First-principles data

Calculations on S replacing Cl (SCl) in Rb₂MnHgCl₆ in I4/mmm (1 of 18 replaced) with r2SCAN (remark: not the ground state) yield a net spin magnetisation per cell of 14 Bohr magnetons and a largest local magnetic moment (spin contribution) of 4.322 Bohr magnetons.

With optPBE-vdW, we obtain for a (110)-oriented Fr₂NaFeCl₆ surface in Fm-3m (7.3 Å thin film) a valence band maximum below the vacuum level of 6.23 eV.

With HSE06, we obtain for a (100)-oriented Pt₂Ni₅Ga₂ surface in C2/m (10.5 Å thin film) an electron work function of 4.55 eV.

Calculations on the (10-10) surface of VGaO3 in P63/mmc (5.5 Å film) with r2SCAN yield an electron work function of 4.86 eV.

Calculations on a (11-20)-oriented LaPtBi surface in P6₃mc (7.1 Å thin film) with HSE06 yield a valence band maximum below the vacuum level of 3.80 eV.

With r2SCAN, we obtain for Ta₃W₅C₃N₅ in Pm a lattice constant a of 7.561 Å, a b-axis lattice constant of 3.336 Å and a unit-cell edge length c of 7.972 Å.

Calculations on the (11-20) surface of InAu2Sb in R-3m (6.3 Å film) with HISS (remark: doubtful: the cell's symmetry or starting geometry may have kept it from a lower structure) yield a DOS near E_F (about ±0.2 eV) of 0.517 states/eV per atom.

With HSE06, we obtain for the (100) surface of HfCoSi in P4/nmm (11.1 Å film) a DOS near E_F (about ±0.2 eV) of 0.335 states/eV per atom.

With PBEsol, we obtain for Cr replacing Mo (Cr_{Mo}) (site 2 of 4) in VMo₇ in P4/mmm (1 of 28 replaced) a DOS near E_F (about ±0.4 eV) of 0.581 states/eV per atom.

Calculations on TaAl₆ in I4/mmm with EAM (force field) (remark: doubtful: it relaxed to a cell whose proportions differ from the given one's by over 8%) yield a mean atomic volume of 16.9 Å³/atom.

Calculations on Bi substituting for Sb in Y3SbO7 in Cmcm (1 in 4) with r2SCAN+rVV10 yield a substitutional energy of 2.90 eV.

Calculations on a neutral Sb self-interstitial (Sbᵢ) in Al₆As₅Sb in R3 (48 atoms per supercell, pure elements as reference) with PBEsol yield an E_form of 3.20 eV.

With LDA, we obtain for PtAu₄Cu₅ in P4/mmm a calculated VBM–CBM gap of 0.00 eV.

Calculations on As replacing Se (AsSe) (2-fold site) in Na₂ZnGe₂Se₆ in Fmmm (1 of 24 replaced) with r2SCAN yield a net spin magnetisation per cell of 1 Bohr magnetons and a largest local magnetic moment (spin contribution) of 0.428 Bohr magnetons.

Calculations on a neutral Zn-on-Ru antisite (next to 6 Ru, 6 Si and 2 Zn) in Ru6ZnSi5 in C2/m (24-atom cell, from the pure elements) with PBEsol yield an E_form of 2.04 eV.

Calculations on SrV₂O₆ in C2/c with r2SCAN yield a conduction-band effective mass of 2.51 m_0.